{"compound": "Au2MnMg", "space_group": "P4/mmm", "system": "vanadium incorporated on the manganese sublattice, site fraction 1/8", "method": "PET-OMat-S (machine-learned potential)", "substitution energy E_sub [eV]": 0.42}